tetragonal CuRbF3 in No. 140 by WC (remark: doubtful: it includes the strain energy of another functional's geometry) => formation energy from the elements -2.05 eV per atom
monoclinic Sb2TeSe2 in No. 12 by PET-OMat-S+D3(BJ) (machine-learned potential) => formation energy from the elements -0.24 eV per atom